First-principles data

Ag2LiScCl6 (Fm-3m), at 6 GPa; PBEsol; m<sub>e</sub>* 0.30 m_e
LaNi<sub>2</sub> (Fd-3m, No. 227), in the ZrNi<sub>2</sub> lattice; PBE; magnetization M 0.00 μB/atom
InGaS2, sheet; PBE0@PBE (remark: doubtful); ionization potential (IP) 7.36 eV
Al<sub>2</sub>AsGa<sub>2</sub>Sb<sub>3</sub> (P-4m2, No. 115); PBEsol; isotropic shear modulus μ (Hill approximation) 31.50 GPa; Hill Young's modulus E<sub>H</sub> 79.54 GPa; elastic stiffness c11 103.2 GPa; elastic stiffness c12 22.45 GPa; elastic stiffness c13 41.23 GPa